Calculated properties

Ti₂Al₃ (C2/m, monoclinic) / SevenNet-l3i5 (machine-learned potential) (remark: doubtful: it relaxed to a cell whose proportions differ from the given one's by over 8%) / bulk modulus: 110 GPa
RbGaF₄ (P4/mmm, tetragonal) / DFT (PBEsol) / G_VRH: 18.05 GPa / modulus of elasticity (Hill average): 49.18 GPa / C11: 178.8 GPa / C12: 15.48 GPa / C13: 21.09 GPa
CaPd3B (P4mm), +4.5% shear strain between [001] and [110] / HSE12s / minimum optical phonon frequency ω_min at the Γ point (imaginary modes negative): 104.1 1/cm
CaMg2Bi2 (P-3m1), +1.5% biaxial strain in the (0001) plane, other dimensions held / DFT-LDA / strain energy per atom: 4.416 meV atom⁻¹ / ⟨σ∥⟩ (tension positive): 1.580 GPa
TaV₂C₃ (P6̄m2, hexagonal) / SevenNet-l3i5 (machine-learned potential) / enthalpy of formation: -0.25 eV per atom
In₄Bi₃P (P4̄3m, cubic) / r2SCAN meta-GGA / crystal density: 6.633 g cm⁻³ / mean nearest-neighbor separation: 2.737 Å / lattice parameter a: 6.539 Å / average distance between P and its 4 nearest neighbours: 2.639 Å / average distance between Bi and its 4 nearest neighbours: 2.902 Å
In2Al2AsBi3 (R3m) / DFT (PBEsol) (remark: without LO-TO splitting) / highest optical phonon frequency at Γ: 334 1/cm
PdZrF₆ (R3̄, rhombohedral) / DFT (PBEsol) / volume: 17.4 Å³/atom